Computed values

ωB97X-D3(BJ) run on reactant complex of the gas-phase reaction Ru(dmbd)(CO)2 + cyclo[NHSiH2NHSiH2] → RuH(cyclo[NSiH2NHSiH2])(dmbd)(CO)2, singlet; second reactant: a molecular model of a silazane ring of two Si; surface modeled: silicon nitride; dmbd: 2,3-dimethylbutadiene (remark: a structure keeps a stray imaginary mode) finished: ΔS with respect to the free reactants at 298 K and 1 bar = -196.7 J/(mol K)
ωB97M-V//PBE0-D3(BJ) run on gas-phase reaction Ir(EtCp)(cod) + NH3 → Ir(NH2)(cod) + EtCpH, cod: 1,5-cyclooctadiene (remark: not checked against measurements; a species has a lower, rearranged form) finished: 298 K reaction enthalpy = 238.5 kJ/mol, reaction Gibbs energy, ΔrG, at T = 298 K and p = 1 bar = 221 kJ/mol, reaction Gibbs energy, ΔrG, at T = 500 K and p = 1 bar = 209 kJ/mol, reaction Gibbs energy, ΔrG, at T = 700 K and p = 1 bar = 196 kJ/mol
r²SCAN molecular dynamics run on Si0.5Ge0.5(100)-(2×1), with one H on each dimer atom, then modified (added HF: 0.8 per nm²), recoil ejection of F from the surface, kick along the outward normal to the F atom, which has 1 F-Si bond to the surface and lies 0.76 Å below the highest atom, 1.22 nm² cell at 0 K, one trajectory after a recoil of 8.212 eV finished: instantaneous restoring force experienced by F at time 64.56 fs = 0.42 eV/Å, instantaneous restoring force experienced by F at time 81.06 fs = 0.20 eV/Å
ωB97M-V//ωB97X-D3(BJ) run on the gas-phase dissociative electron attachment e⁻ + Bi(vinyl)2 → Bi(vinyl) + C2H3⁻ (remark: not checked against measurements) finished: thermochemical threshold at 0 K = 1.52 eV